Simulation summary

Crystal; Space group; Method; Result
C10H6Cl4GaNSe2; P-1; r2SCAN+rVV10 shifted to the HSE06 gap; "principal refractive index at 589 nm (32° from a) 1.75; principal refractive index at 589 nm (axis inclined 25° to c) 2.34; n (λ = 589 nm, E at 31° to b) 3.18"
Rb2RaTa2O7; I4/mmm; r2SCAN meta-GGA; "avg. Bader vol. (Rb) 24.5 Å³; avg. Bader vol. (Ra) 22.7 Å³; avg. Bader vol. (Ta) 9.3 Å³; avg. Bader vol. (O) 13.9 Å³"